Calculated properties

- defect chalcopyrite zinc gallium sulfide (I-4, No. 82), hole self-trapping: DFT (r2SCAN) self-trapping energy E<sub>ST</sub> 0.10 eV, E<sub>t</sub> − E<sub>v</sub> 0.71 eV, distortion energy E<sub>dist</sub> 0.61 eV
- trigonal Ag<sub>2</sub>ScInO<sub>4</sub> (P-3m1, No. 164), electron self-trapping: DFT (r2SCAN) (remark: no self-trapped carrier was found) self-trapping energy E<sub>ST</sub> 0.00 eV
- triclinic C<sub>11</sub>H<sub>10</sub>Cu<sub>2</sub>I<sub>2</sub>N<sub>2</sub>S (P-1, No. 2), electron self-trapping: r2SCAN+rVV10 (remark: no self-trapped carrier was found) self-trapping energy E<sub>ST</sub> 0.00 eV
- orthorhombic ordered Hg<sub>0.5</sub>Cd<sub>0.5</sub>S (Pmn2<sub>1</sub>, No. 31), electron self-trapping: r2SCAN+rVV10 (remark: no self-trapped carrier was found) self-trapping energy E<sub>ST</sub> 0.00 eV
- Ca3BN3 (P4/mmm), self-trapped hole: DFT (r2SCAN) (remark: no self-trapped carrier was found) self-trapping energy E<sub>ST</sub> 0.00 eV
- rhombohedral rubidium zirconium phosphate (R-3c, No. 167), hole self-trapping: DFT (r2SCAN) self-trapping energy E<sub>ST</sub> 0.80 eV, E<sub>t</sub> − E<sub>v</sub> 2.28 eV, distortion energy E<sub>dist</sub> 1.48 eV, activation energy for hopping 0.30 eV
- LaCuOSe (P4/nmm), self-trapped hole: DFT (r2SCAN) (remark: no self-trapped carrier was found) self-trapping energy E<sub>ST</sub> 0.00 eV
- rhombohedral Li<sub>7</sub>TaO<sub>6</sub> (R3, No. 146), electron self-trapping: DFT (r2SCAN) self-trapping energy E<sub>ST</sub> 0.88 eV, E<sub>c</sub> − E<sub>t</sub> 2.08 eV, distortion energy E<sub>dist</sub> 1.20 eV
- scheelite-type LuVO4 (I41/a), self-trapped electron: DFT (r2SCAN) self-trapping energy E<sub>ST</sub> 0.50 eV, E<sub>c</sub> − E<sub>t</sub> 1.30 eV, distortion energy E<sub>dist</sub> 0.80 eV, activation energy for hopping 0.23 eV
- MgCdSe2 (P-4m2), self-trapped electron: r2SCAN+rVV10 (remark: no self-trapped carrier was found) self-trapping energy E<sub>ST</sub> 0.00 eV
- triclinic ZnTaO<sub>3</sub>F (P-1, No. 2), hole self-trapping: DFT (r2SCAN) self-trapping energy E<sub>ST</sub> 0.71 eV, E<sub>t</sub> − E<sub>v</sub> 2.14 eV, distortion energy E<sub>dist</sub> 1.43 eV, activation energy for hopping 0.31 eV
- monoclinic AgAlGe<sub>2</sub>O<sub>6</sub> (C2/c, No. 15), electron self-trapping: DFT (r2SCAN) (remark: no self-trapped carrier was found) self-trapping energy E<sub>ST</sub> 0.00 eV
- triclinic C<sub>15</sub>H<sub>15</sub>NO<sub>8</sub> (P-1, No. 2), electron self-trapping: r2SCAN+rVV10 self-trapping energy E<sub>ST</sub> 0.28 eV, E<sub>c</sub> − E<sub>t</sub> 0.62 eV, distortion energy E<sub>dist</sub> 0.34 eV
- β-plumbous oxide (Pbcm, No. 57), electron self-trapping: r2SCAN+rVV10 (remark: no self-trapped carrier was found) self-trapping energy E<sub>ST</sub> 0.00 eV
- tetragonal ZrP<sub>2</sub>S<sub>6</sub> (P4<sub>2</sub>/m, No. 84), hole self-trapping: DFT (r2SCAN) (remark: no self-trapped carrier was found) self-trapping energy E<sub>ST</sub> 0.00 eV
- rock-salt cadmium monoxide, hole self-trapping: DFT (r2SCAN) (remark: no self-trapped carrier was found) self-trapping energy E<sub>ST</sub> 0.00 eV